Calculated properties

* the reaction CF3C(O)O* → CF3CO* + O* on Rh(100): rev-vdW-DF2 C-O separation at the saddle point for the dissociating bond 1.94 Å, imaginary frequency of the transition state (magnitude, rigid slab) 345 cm-1, net Bader charge of the adsorbate at the transition state -1.02 e, ZPE correction to the forward barrier -0.08 eV